Calculated properties

When a neutral Ca vacancy in Ca2RhPd3Ge4 (P-4m2, #115) (40-atom cell) is calculated with r²SCAN, the density of states within about 0.4 eV of the Fermi energy is 0.426 states/eV per atom.
We ran r²SCAN+rVV10 on a neutral P vacancy (site 2 of 2) in Sc8P3S4 (C2/m, #12) (30-atom cell) and found that its density of states within about 0.4 eV of the Fermi energy is 0.450 states/eV per atom.
When In3Sn3Se8 (R-3m, #166) is calculated with SCAN+rVV10, the density of states within about 0.4 eV of the Fermi energy is 0.375 states/eV per atom.
When Sc4CNSe2 (P2/m) is calculated with MGGAC, the density of states within about 0.4 eV of the Fermi energy is 0.278 states/eV per atom.
We ran BLYP on a neutral Pd self-interstitial in La2PdSb2 (P63mc, #186) (40-atom cell) and found that its density of states within about 0.4 eV of the Fermi energy is 0.240 states/eV per atom.
When a neutral Co vacancy in HfCoNi4 (F-43m) (24-atom cell) is calculated with HSE06, the density of states within about 0.4 eV of the Fermi energy is 0.370 states/eV per atom, the spin polarization ratio near the Fermi energy is -26.26 %, the total magnetic moment per cell is 10.28 Bohr magnetons and the largest local spin magnetic moment μ_spin is 1.905 Bohr magnetons.
When a Hg substitutional on Al (site 4 of 6) in IrPtNi4Al6 (P1, #1) (1 in 18) is calculated with r²SCAN+SOC, the density of states within about 0.4 eV of the Fermi energy is 0.378 states/eV per atom.
When a Pb substitutional on Ga in VNiGa (P-6m2, #187) (1 in 12) is calculated with HSE12s, the density of states within about 0.4 eV of the Fermi energy is 0.565 states/eV per atom.
We ran HSE06 on YCu3P2 (P-3m1, #164) and found that its density of states within about 0.4 eV of the Fermi energy is 0.044 states/eV per atom.
We ran rev-vdW-DF2 on a Ga substitutional on Ti in 1T-titanium ditelluride (1 in 9) and found that its density of states within about 0.4 eV of the Fermi energy is 0.545 states/eV per atom.
When Nb2CN (Imm2, #44) is calculated with LAK, the density of states within about 0.4 eV of the Fermi energy is 0.488 states/eV per atom.
When MgNi2AuN (P4/mmm, #123) is calculated with GGA-PBEsol, the density of states within about 0.4 eV of the Fermi energy is 0.668 states/eV per atom, the G_H is 58.52 GPa, the E_VRH is 157.6 GPa, the elastic stiffness coefficient c11 is 282.8 GPa, the elastic stiffness coefficient c12 is 184.4 GPa and the elastic stiffness coefficient c13 is 94.98 GPa.
We ran MS1 on NbRhCo2 (P4/mmm) (remark: doubtful: the cells may differ in a second way, such as a distortion that only some of them made, so their differences needn't come from the stated change) and found that its density of states within about 0.4 eV of the Fermi energy is 0.625 states/eV per atom.
We ran GGA-PBEsol on Hf4MoWSi4 (P4/m, #83) and found that its density of states within about 0.4 eV of the Fermi energy is 0.350 states/eV per atom, its G_H is 123.4 GPa, its E_VRH is 303.7 GPa, its maximum phonon frequency at Γ (simulation cell) is 465.6 1/cm, its Hf2WSi2–Hf2MoSi2 mixing energy (P4/mbm endmembers as reference) is -0.213 meV atom⁻¹ and its VRH Poisson's ratio is 0.231.
We ran rVV10 on a Gd substitutional on Ta in 2H-tantalum disulfide (12.5% Gd) and found that its density of states within about 0.4 eV of the Fermi energy is 0.546 states/eV per atom, its spin polarization ratio near the Fermi energy is 2.77 %, its total magnetic moment per cell is 7.007 Bohr magnetons and its largest local spin magnetic moment μ_spin is 6.911 Bohr magnetons.
We ran HSE06 on a Cd substitutional on Ag in Ba4AgIn (P4/mmm, #123) (1 in 4) and found that its density of states within about 0.4 eV of the Fermi energy is 0.888 states/eV per atom.
We ran LDA on a neutral Ta vacancy in TaWCr4 (F-43m, #216) (24-atom cell) and found that its density of states within about 0.4 eV of the Fermi energy is 0.989 states/eV per atom.
When NbW3 (Fm-3m, #225) is calculated with HSE06, the density of states within about 0.4 eV of the Fermi energy is 0.339 states/eV per atom.
We ran LDA on a Br substitutional on Se in scandium monoselenide (P-6m2, #187) (1 in 18) and found that its density of states within about 0.4 eV of the Fermi energy is 1.014 states/eV per atom.
When a neutral Te-on-Ge antisite in Ag2GeTe3 (Cm) (30-atom cell) is calculated with HSE06, the density of states within about 0.4 eV of the Fermi energy is 0.075 states/eV per atom.
We ran GGA-PBEsol on La3Ag2NiGaSn2 (Amm2, #38) and found that its density of states within about 0.4 eV of the Fermi energy is 0.642 states/eV per atom and its La3Ag2NiSn3–La3Ag2NiGa3 mixing energy (P-62m endmembers as reference) is -1.525 meV atom⁻¹.
When Pb2HgSnTe2Se2 (P2/m) is calculated with GGA-PBEsol, the density of states within about 0.4 eV of the Fermi energy is 0.252 states/eV per atom.
We ran r²SCAN+rVV10 on a Sb substitutional on Ge (4-fold site) in germanium monosulfide (Amm2, #38) (1 in 12) and found that its density of states within about 0.4 eV of the Fermi energy is 0.145 states/eV per atom.
We ran GGA-PBEsol on B8 aluminum arsenide and found that its density of states within about 0.4 eV of the Fermi energy is 0.243 states/eV per atom.
When a F substitutional on O (site 3 of 3) in Sc6O5 (C2/m, #12) (1 in 15) is calculated with r²SCAN, the density of states within about 0.4 eV of the Fermi energy is 0.480 states/eV per atom.
When Mg5IrPt4 (P4/mmm, #123) is calculated with r²SCAN+SOC (remark: doubtful), the density of states within about 0.4 eV of the Fermi energy is 0.343 states/eV per atom.
When Ni substituting for Pd (site 3 of 3) in Sr2Pd4Sn3As (P-4m2) (1 in 16) is calculated with HSE06, the density of states within about 0.4 eV of the Fermi energy is 0.390 states/eV per atom.
We ran LDA on La2AsSe (Pmmn) and found that its density of states within about 0.4 eV of the Fermi energy is 0.349 states/eV per atom.
We ran HSE06 on Y4ScS4 (I4/m, #87) and found that its density of states within about 0.4 eV of the Fermi energy is 0.484 states/eV per atom.
When Ca9Ag18Cd2Ga16 (Cm) (middle pair) is calculated with WC, the density of states within about 0.4 eV of the Fermi energy is 0.484 states/eV per atom.
When La3Al2Ga2 (Immm) is calculated with r²SCAN, the density of states within about 0.4 eV of the Fermi energy is 0.786 states/eV per atom, the G_H is 31.41 GPa, the E_VRH is 78.58 GPa, the La3Ga4–La3Al4 mixing energy (Immm endmembers as reference) is 1.119 meV atom⁻¹, the VRH Poisson's ratio is 0.251 and the speed of sound (longitudinal, polycrystalline) is 4.218 km s⁻¹.
We ran LDA on a Ni substitutional on Co (12-fold site) in Ti4Co7Ge3Si3 (R3m, #160) (1 in 14) and found that its density of states within about 0.4 eV of the Fermi energy is 0.762 states/eV per atom.